Crystal  System  Theory  Remark  Internuclear distance of the carbon-hydrogen bond [Å]  d_C-C [Å]  Height h above the top non-H atom of the adsorbate-free slab [Å]
α-cristobalite SiO2 (101) with silanol number αOH = 4.9 nm⁻² (single silanols)  C atom (in C2H5Zn; bonded to 3 H and C) of the adsorbed product of the step O-SiMe3* + ZnEt2 → O-ZnEt* + SiMe3Et (earlier: SiMe3(NMe2) binds at O-H and loses NMe2 as HNMe2), at a coverage of 0.61/nm²  r2SCAN+rVV10  the product may have lower forms  1.09  1.53  1.4